Computed values

monoclinic-phase HfO2(010) capacitor with Mo(110) electrodes and 5.6 excess O atoms per nm², O atom (bonded to 4 Hf at 2.15 to 2.33 Å; 2.4 Å from the defect's centre; 4.1 Å into the monoclinic HfO2(010) from the electrode's outer plane) at H on O's site (1.8 Å into the monoclinic HfO2(010) from the electrode's outer plane) in a stack by PBEsol ΔSCF on r²SCAN geometries (remark: atoms' shifts narrowly missed their lab check; one small model of the interface; the oxide's binding energies are probably too high) -> O 1s XPS peak position in binding energy (E_F = 0, calibrated to one measured peak) 531.43 eV